Relaxed structures from a DFT study of the aqueous cleavage of the Si-H bond of SiH2(OH)-H by F⁻; 3 further explicit waters

They can include metastable forms and fragments. Learned potentials proposed many of the starting structures.

The reactants' complex (1 F, 10 H, 4 O and 1 Si atoms, charge -1, singlet), relaxed in B3LYP-D4 in a continuum of water:
16
pbc="F F F"
O 0.162 1.929 1.005
Si -0.281 0.725 2.036
H -1.556 0.082 1.623
F 0.635 1.225 -1.374
O -0.419 -2.321 -0.727
O 2.027 -0.914 -0.85
O -1.645 0.014 -1.738
H 0.361 1.677 0.045
H 0.758 -0.335 2.129
H -0.462 1.343 3.372
H 0.486 -1.939 -0.712
H -0.962 -1.573 -1.061
H 2.41 -0.781 0.03
H 1.543 -0.065 -1.053
H -2.262 0.409 -1.104
H -0.795 0.524 -1.62

The products' complex (1 F, 10 H, 4 O and 1 Si atoms, charge -1, singlet), relaxed in B3LYP-D4 in a continuum of water:
16
pbc="F F F"
O -0.376 1.011 0.299
Si -0.313 2.034 -0.908
H 0.937 -0.884 -2.531
F -0.815 3.54 -0.456
O 0.452 -2.588 1.056
O -1.83 -1.178 0.206
O 1.769 -0.116 1.316
H 0.77 -0.969 -1.793
H -1.226 1.704 -2.036
H 1.06 2.286 -1.426
H 1.004 -1.788 1.205
H -1.323 -0.308 0.242
H -0.408 -2.206 0.768
H -2.52 -1.097 0.88
H 0.965 0.368 0.947
H 1.852 0.192 2.231

An intermediate (1 F, 10 H, 4 O and 1 Si atoms, charge -1, singlet), relaxed in B3LYP-D4 in a continuum of water:
16
pbc="F F F"
O 0.138 0.83 -0.437
Si 1.286 0.117 -1.7
H 0.409 0.57 -2.82
F 2.383 -0.653 -2.872
O 0.865 0.2 2.071
O -2.256 -0.37 -0.224
O -1.59 -1.142 2.403
H 0.005 1.786 -0.536
H 2.394 1.016 -1.263
H 1.065 -1.204 -1.048
H 0.95 1.018 2.583
H 0.621 0.495 1.148
H -2.26 -1.1 -0.861
H -1.374 0.081 -0.354
H -0.714 -0.696 2.412
H -1.922 -0.947 1.499

An intermediate (1 F, 10 H, 4 O and 1 Si atoms, charge -1, singlet), relaxed in B3LYP-D4 in a continuum of water:
16
pbc="F F F"
O 0.069 -1.85 -1.2
Si 1.067 -0.964 -2.12
H -0.496 -0.494 2.446
F 2.169 -0.207 -1.188
O -0.624 1.971 -0.318
O 1.072 1.321 1.823
O -1.616 -0.595 0.352
H -0.618 -1.4 -0.612
H 0.377 0.112 -2.857
H 1.829 -1.88 -2.987
H 0.033 1.885 0.409
H -1.143 1.147 -0.223
H 0.445 0.578 2.116
H 1.087 1.935 2.574
H -2.491 -0.989 0.489
H -1.159 -0.568 1.296
